Simulation summary

According to HISS, oxygen vacancy in amorphous gallium–zinc oxide (Ga:Zn atomic ratio 1:5) (mean across sites) (remark: a learned potential made the glass; not checked against measurements) has a (+2/0) defect level below the bottom of the conduction band of 0.60 eV.

At the HISS level, amorphous indium tin zinc oxide (In:Sn:Zn = 4:1:1 in atomic ratio) with interstitial hydrogen (sample mean) (remark: a learned potential made the glass; not checked against measurements) shows a (+1/-1) CTL below the CBM (minimum-energy site for each charge, hydridic H only at -1) of -0.99 eV.

According to HISS, oxygen vacancy in amorphous indium–gallium oxide (In:Ga atomic ratio 1:1) (sample mean) (remark: a learned potential made the glass; not checked against measurements) has a CTL (+2/0) depth from the CBM, most stable site at each charge of 0.00 eV.